{"formula": "trigonal Zn5Ru4Sc3(10-10) slab", "sg": "No. 164", "xc": "r²SCAN", "surface energy per unit area [J/m^2]": 1.6}
{"formula": "monoclinic ZnCu2SiSeS3(0 0 1) slab", "sg": "No. 8", "xc": "r²SCAN", "surface energy per unit area [J/m^2]": 0.5}
{"formula": "monoclinic Fe10MnCu7O24(0 1 0) slab", "sg": "No. 12", "xc": "r²SCAN", "surface energy per unit area [J/m^2]": 1.4}
{"formula": "GdRuO4", "sg": "Pca21", "case": "(110) surface", "xc": "r²SCAN", "surface energy per unit area [J/m^2]": 0.9}